{"formula": "SiSn", "sg": "No. 119", "xc": "DFT-r2SCAN", "remark": "doubtful: it includes the strain energy of another functional's geometry", "E_f [eV/atom]": 0.5}